Compound; System; Method; Remark; Mean NN distance d_NN of In [angstrom]; Shortest In nearest-neighbor distance [angstrom]; Length of the longest bond between indium and its nearest neighbours [angstrom]; In offset from the regular lattice position [angstrom]; Mean NN distance d_NN of the replaced atom (undoped host) [angstrom]
MgZnO2 in space group Pmc2₁ doped to 1.3×10²¹ cm⁻³ with In on the Mg sublattice (6.25% of sites); ordered alloy, periodic array of neutral dopants, at the undoped r2SCAN lattice, site symmetry m; DFT (r2SCAN); not checked against measurements; 2.083; 2.074; 2.100; 0.01; 1.964